HSE06 hybrid DFT run on a C vacancy with added 2 H near the interface of nitrided SiO2 on the polar faces of 4H-SiC, 3.8 Å into the 4H-SiC from interface 1, the Si face, (0001), of 4H-SiC against nitrided SiO2 (remark: one site in one model; a metastable level; this method missed its lab check) finished: ε(0/-1) − E_VBM, 4H-SiC = 2.99 eV, ε(-1/-2) − E_VBM, 4H-SiC = 2.94 eV